First-principles data

With r2SCAN meta-GGA, we obtain for indium interstitial near the heterointerface of an amorphous HfO2 film on amorphous In3GaZn2O8 (2.3 Å into the amorphous In3GaZn2O8 from interface 1, bonded to 5 O at charge +3, bonded to 1 In + 4 O at charge +1) (remark: one site in one model; one charge is only metastable; the glass itself may hold the carrier; includes a wider rearrangement of the stack; the same calculation in HSE06 missed its lab check) an ε(+3/+1) − E_VBM, a-In3GaZn2O8 of 1.44 eV.